Compound, Space group, System, Functional, Remark, Specific surface energy [J/m^2], observed
Ti2Mo2CN(100) surface, I-4m2, 6.3 Å film, PET-OMAD-S (machine-learned potential), -, 2.12, -
In6P3SbAs2(10-10) surface, P31m, 12.8 Å film, r2SCAN+rVV10, -, 0.65, -
LiMg2(10-10) surface, R32, 7.9 Å film, DFT-PBE, -, 0.69, -
In2AlAs3, I-4m2, "(100) surface, 4.2 Å film", PET-OMat-S (machine-learned potential), -, 0.43, -
cobalt tetraboride (CoB4), Pnnm, "(010) surface, 8.0 Å film", DFT-PBEsol, -, 3.53, -
tetrataenite (FeNi), -, "(110) surface, 7.0 Å film", DFT (r2SCAN), doubtful: it includes the strain energy of another functional's geometry, 2.60, -
Ga3AsSb2, I-4m2, "(100) surface, 8.4 Å film", PBE+D3(BJ), doubtful: it includes the strain energy of another functional's geometry, 0.70, -
Ta5Nb(100) surface, P2/m, 8.5 Å film, DFT-PBE, doubtful: it includes the strain energy of another functional's geometry, 2.74, -
InGa2P3(010) surface, Imm2, 17.7 Å film, DFT-PBEsol, -, 0.83, -
WTiO4(100) surface, Pmma, 5.9 Å film, PET-MAD-S 1.6 (machine-learned potential), -, 1.25, -
bismuth-I(11-20) surface, -, 13.6 Å film, DFT-PBEsol, -, 0.49, Bi (phase not stated): mean surface energy = 0.5 J/m² (513 K)
InGaP2, Pmn21, "(100) surface, 6.0 Å film", MACE-MPA-0 (machine-learned potential), -, 0.62, -